First-principles data

compound	system	method	shortest adsorbate-to-substrate C–Cu bond distance [Å]	length of the longest C-C bond within the adsorbed species [Å]
molecularly adsorbed cyclohexa-1,3-diene on copper (111)	chd: 1,3-cyclohexadiene	rev-vdW-DF2	2.31	1.53